optB86b-vdW run on WMoS2Se2 (space group P-6m2) finished: electron effective mass m* = 0.63 m_e